First-principles data

La2Ru (Pnma) by r²SCAN → volume per atom 27.9 Å3/atom